DFT results

Within DFT (r2SCAN), Al1 B1 O4 Sn1 [Pnma] is found to have a rms displacement along one axis at 0 K (Al) of 0.043 Å, a rms displacement along one axis at 0 K (Sn) of 0.035 Å, a rms displacement along one axis at 0 K (B) of 0.051 Å and a rms displacement along one axis at 0 K (O) of 0.052 Å.